ordered Mg0.5Zn0.5Y (space group Fm-3m, cubic)
functional: MACE-MPA-0 (machine-learned potential)
lowest optical-branch frequency at the BZ center (negative for an imaginary mode): 90.27 cm-1